DFT results

1. near-interfacial V_O defect with one N atom added, a-SiO<sub>2</sub> on a-InGaZnO<sub>4</sub>, 0.3 Å into the a-SiO<sub>2</sub> from interface 1: TASK (remark: one site in one model; a metastable level in HSE06; the passivant doesn't stay bonded at the defect; the defect moves or rebonds away from this site; a nearby site is lower; a lower state of another sort isn't counted; includes a wider rearrangement of the stack; an unsure charge correction; its depth differs with its charge; the same calculation in HSE06 missed its lab check) E(+5/+4) − E<sub>V</sub>, with E<sub>V</sub> of amorphous InGaZnO<sub>4</sub> 1.46 eV
2. W on Ga's site near the interface of amorphous Al2O3 on amorphous InGaZnO4, 0.6 Å into the amorphous InGaZnO4 from interface 2, at a site bonded to 5 O: HISS (remark: one site in one model; the glass itself may hold the carrier; not converged with the cell's size; an unsure charge correction) E(+3/+2) − E<sub>V</sub>, with E<sub>V</sub> of amorphous InGaZnO<sub>4</sub> 3.35 eV